DFT results

Formula, Space group, Case, Theory, Remark, Wavenumber of the lowest-lying optical phonon at the Brillouin zone centre (negative if imaginary) [cm^-1]
BiScOS2, "P4/nmm, #129", -, MACE-MPA-0 (machine-learned potential), -, 26.86
Ag6CdIn, P4/mmm, -, HSE06, "doubtful: the cells may differ in a second way, such as a distortion that only some of them made, so their differences needn't come from the stated change", 75.46
Mg4Pt2GaPb, "P-6m2, #187", -, MACE-MPA-0 (machine-learned potential), -, 14.17
C28H12F4N4O2S2, "P-1, #2", under 3 GPa pressure, r2SCAN+D3(BJ), -, 61.26
Ti4AlN4, "I4/m, #87", -, PET-OMat-S (machine-learned potential), -, 212.7
Ni2Cu5, "R-3m, #166", -, PET-OMat-S (machine-learned potential), -, 51.06
LuAsSb, P4/nmm, -, PBEsol, -, 35.72
Hf2NbSn, "Cmcm, #63", -, PBEsol, -, 74.66
AuCuIn2Pb4, "P3m1, #156", -, PET-MAD-S 1.6 (machine-learned potential), -, 34.55
Sc4PtNi2Ge, "R-3m, #166", -, MACE-MPA-0 (machine-learned potential), -, 54.75
ZrScAg8, C2/m, -, PBEsol, -, 56.85
Lu4Co2NiZn, "R-3m, #166", -, SevenNet-l3i5 (machine-learned potential), -, 59.21